Simulation summary

formula & case & functional & remark & result \\
\hline
a shorted capacitor of polar (Pca21) Hf0.5Zr0.5O2 (001) between Mo(110) electrodes & 8 cation planes thick, ordered alloy, at +1% biaxial strain, bcc Mo strained to fit the film, abrupt single-domain model, polarization counted from cubic fluorite, at the interface that the polarization points away from & r²SCAN+rVV10 & not checked against measurements & Zr(film)–Mo(electrode) contacts per unit interface area 13.6 per nm²; minimum distance between Zr in the film and Mo in the electrode 2.93 Å; average Zr(film)–Mo(electrode) contact distance 3.40 Å \\
gas-phase dissociation BCl3(thf)⁻ (rearranged) → BCl2(thf) + Cl⁻ & thf: tetrahydrofuran & ωB97M-V//ωB97X-D3(BJ) & not checked against measurements & dissociation energy D_0 3.09 eV \\